Calculated properties

## La2Pt5B2 (P4/mmm)
r2SCAN results
magnetic moment per atom: 0.00 μ_B/atom

## Co3CuGa4 (Im-3m)
r2SCAN+rVV10 results
magnetic moment per atom: 0.29 μ_B/atom

## CeCu3Al4O12 (Im-3)
r2SCAN results
crystallographic density Dx: 5.73 g cm⁻³
formation energy ΔEcp relative to the most competing phases: 26 meV/atom
crystal binding energy relative to isolated atoms: 5.63 eV atom⁻¹
DOS at EF: 0.68 per eV per atom

## ZnFe3N4 (P-43m), isolated Cu impurity
r2SCAN results
solution energy of Cu: 1.22 eV
ΔH_sol(Cu) at saturation: 1.47 eV
Cu solute misfit volume ΔV: -2.9 Å^3
enthalpy of solution at saturation relative to that from the pure element: 0.25 eV